{"compound": "tetragonal KAlSiO4", "space_group": "I-4, tetragonal", "method": "r2SCAN", "ε(0)": 5.5}
{"compound": "ilmenite sodium bismuthate", "method": "r2SCAN", "ε(0)": 9.6}